{"compound": "S6 Sb3 Te1", "space_group": "P2_1/m", "method": "r²SCAN+rVV10", "average atomic basin volume of antimony from Bader analysis [Å^3]": 22.7, "average atomic basin volume of tellurium from Bader analysis [Å^3]": 27.3, "average atomic basin volume of sulfur from Bader analysis [Å^3]": 28.4}
{"compound": "C5H9NO4", "space_group": "Ibam", "method": "r²SCAN+rVV10", "average atomic basin volume of carbon from Bader analysis [Å^3]": 8.2, "average atomic basin volume of hydrogen from Bader analysis [Å^3]": 4.3, "average atomic basin volume of oxygen from Bader analysis [Å^3]": 16.9, "average atomic basin volume of nitrogen from Bader analysis [Å^3]": 14.3}